## interstitial H in amorphous In-Ge oxide (In:Ge = 5:1), 155-atom sample no. 4
HISS results
remark: a learned potential made the glass; the activation energy is too high, to judge by measurements on In-Ga-Zn oxides
percolation barrier for migration, referenced to the deepest site, charge +1: 1.20 eV

## H_i in a-Sn-Zn-O (Sn:Zn = 1:2), number of atoms: 154, sample index: 3
HSE06 (relaxed in HSE06) results
remark: a learned potential made the glass; the activation energy is too high, to judge by measurements on In-Ga-Zn oxides
percolation barrier for migration, referenced to the deepest site, charge +1: 1.28 eV

## interstitial H in amorphous In-Si oxide (In:Si = 5:1), 155-atom sample no. 1
HISS results
remark: a learned potential made the glass; the activation energy is too high, to judge by measurements on In-Ga-Zn oxides
percolation barrier for migration, referenced to the deepest site, charge +1: 1.34 eV

## H in an interstitial position in amorphous In-Ga-Sn-Zn oxide (In:Ga:Sn:Zn = 2:1:1:2), number of atoms: 145, sample index: 4
HISS results
remark: a learned potential made the glass; the activation energy is too high, to judge by measurements on In-Ga-Zn oxides
percolation barrier for migration, referenced to the deepest site, charge +1: 1.51 eV

## H interstitial in amorphous In-Al-Zn-O (In:Al:Zn = 3:1:2), mean over samples
HISS results
remark: a learned potential made the glass; the activation energy is too high, to judge by measurements on In-Ga-Zn oxides
percolation barrier for migration, referenced to the deepest site, charge +1: 1.44 eV

## H interstitial in amorphous In-Sn-Zn-O (In:Sn:Zn = 1:1:1), mean over samples
HSE06 (relaxed in HSE06) results
remark: a learned potential made the glass; the activation energy is too high, to judge by measurements on In-Ga-Zn oxides
percolation barrier for migration, referenced to the deepest site, charge +1: 1.41 eV

## H at an interstitial site in a-InGaZnO4, number of atoms: 168, sample index: 8
HISS results
remark: a learned potential made the glass; the activation energy is too high, to judge by measurements; corrected for the glass's own relaxation
percolation barrier for migration, referenced to the deepest site, charge +1: 1.38 eV